Simulation summary

At the rev-vdW-DF2 level, TiReS4 [P-6m2] (at 6 GPa) shows a lattice parameter along the a axis of 3.229 Å, a lattice constant c of 10.70 Å, a crystal density of 6.230 g/cm3, a mean nearest-neighbour distance of 2.393 Å, a shortest Ti–neighbor distance in the first coordination shell of 2.396 Å and a longest Ti–X distance (X = first-shell neighbor) of 2.396 Å. At the rev-vdW-DF2 level, Mo1 Se2 Ta1 Te2 [P3m1, trigonal] (ε_biax = +0.8% in the (0001) plane) shows a lattice parameter along the a axis of 3.517 Å, a lattice constant c of 13.47 Å, a crystal density of 7.942 g/cm3, a mean nearest-neighbour distance of 2.647 Å, a shortest Mo–neighbor distance in the first coordination shell of 2.576 Å and a longest Mo–X distance (X = first-shell neighbor) of 2.740 Å. At the PBE+U level, Cs4 F12 Hg1 Mn3 [R-3m, rhombohedral] shows a lattice parameter along the a axis of 6.484 Å and a lattice constant c of 31.89 Å. At the DFT-PBEsol level, Ag1 I2 Tl1 [I4/mcm, tetragonal] shows a lattice parameter along the a axis of 8.206 Å, a lattice constant c of 7.574 Å, a crystal density of 7.372 g/cm3, a mean nearest-neighbour distance of 3.009 Å, a shortest I–neighbor distance in the first coordination shell of 2.826 Å and a longest I–X distance (X = first-shell neighbor) of 2.826 Å. As measured, it has a = 8.34, c = 7.66 Å (tetragonal, powder). According to PBE+D3(BJ), Mo3 Se3 Te5 Zr1 [Pm, monoclinic] (ε_biax = +2.25% in the (001) plane) has a lattice parameter along the a axis of 6.534 Å, a b of 3.438 Å, a lattice constant c of 12.71 Å, a crystal density of 7.329 g/cm3, a mean nearest-neighbour distance of 2.652 Å and a shortest Mo–neighbor distance in the first coordination shell of 2.521 Å. According to PBE+D3(BJ), S1 Se3 Ta1 W1 [P3m1, trigonal] (ε_biax = +1.5% in the (0001) plane) has a lattice parameter along the a axis of 3.368 Å, a lattice constant c of 12.49 Å, a crystal density of 8.572 g/cm3, a mean nearest-neighbour distance of 2.534 Å, a shortest W–neighbor distance in the first coordination shell of 2.446 Å and a longest W–X distance (X = first-shell neighbor) of 2.563 Å. At the DFT-PBEsol level, Nb3 Zr1 [Cmmm, orthorhombic] (ε_biax = +2.4% in the (001) plane) shows a lattice parameter along the a axis of 3.377 Å, a b of 4.894 Å, a lattice constant c of 9.053 Å, a crystal density of 8.212 g/cm3, a mean nearest-neighbour distance of 2.772 Å and a shortest Zr–neighbor distance in the first coordination shell of 2.930 Å. According to DFT (LDA), Ba3VO5 [I4/mcm] (remark: doubtful) has a lattice parameter along the a axis of 7.096 Å.